First-principles data

the B_Si substitutional defect at the coincidence interface formed by the Si-terminated (111) surfaces of CoSi2 and zinc-blende SiC (one solute atom per 1.10 nm², matched at 9:13 surface cells, rotated by 13.9°, SiC strained by 1.5% and 1.5%) was studied in r2SCAN (remark: not checked against measurements; an idealized interface, with no sites tried inside the SiC; the solute relaxes over 1 Å off that site), where its segregation energy at the most stable site, relative to a substitutional site in bulk CoSi2 (negative = favorable segregation) equals -1.02 eV.

Within r2SCAN, Mo replacing Si at the Σ11 (113)[1-10] STGB in fluorite-structure CoSi2 (substituting for Si 1.1 Å from the boundary plane, one solute atom per 0.94 nm²) (remark: not checked against measurements; the solute relaxes over 1 Å off that site) is found to have a segregation energy relative to a substitutional site in bulk CoSi2 (negative = favorable segregation) of 0.29 eV.

an atom of sulfur in place of silicon at the coincidence boundary between (0001)-oriented ruthenium and the Si-terminated (111) face of CoSi2 (one solute atom per 0.86 nm², matched at 7:13 surface cells, rotated by 5.2°, Ru strained by 2% and 2%) was studied in r2SCAN (remark: not checked against measurements; an idealized interface, with no sites tried inside the Ru), where its segregation energy at the most stable site, relative to a substitutional site in bulk CoSi2 (negative = favorable segregation) equals -0.54 eV.

Cl substituting for Si at the coincidence interface of Si-terminated CoSi2(111) with two sheets of graphene (one solute atom per 1.10 nm², matched at 3:7 surface cells, rotated by 10.9°, graphene strained by 0.1% and 0.1%) was studied in rev-vdW-DF2 (remark: not checked against measurements; an idealized interface, with no sites tried inside the graphene), where its segregation energy at the most stable site, relative to a substitutional site in bulk CoSi2 (negative = favorable segregation) equals -2.95 eV.